Simulation summary

single Sr atom on freestanding 1T-SnS₂ monolayer with one S vacancy in the top S layer
functional: rev-vdW-DF2 on r2SCAN+rVV10 geometries
remark: the same calculation in r2SCAN+rVV10 missed its lab check; the highest hop lies on one face, not in the crossing
energy relative to an adatom on the pristine sheet (at the transition state for passing through): 0.51 eV

one In atom on a free-standing trigonal-prismatic (1H) WSe₂ monolayer missing one Se atom from its upper face
functional: RPBE on r2SCAN+rVV10 geometries
remark: the same calculation in r2SCAN+rVV10 missed its lab check
energy relative to an adatom on the pristine sheet (at its deepest site): -1.05 eV

one F atom on free-standing monolayer 1H-MoS₂ with O in place of one S of the upper face
functional: r2SCAN+rVV10
remark: barely checked against measurements
energy relative to an adatom on the pristine sheet (at its deepest site): -0.01 eV

one C atom on free-standing monolayer h-BN with a single B vacancy
functional: r2SCAN+rVV10
remark: r2SCAN+rVV10 missed the one such barrier measured
energy relative to an adatom on the pristine sheet (at the transition state for passing through): -12.16 eV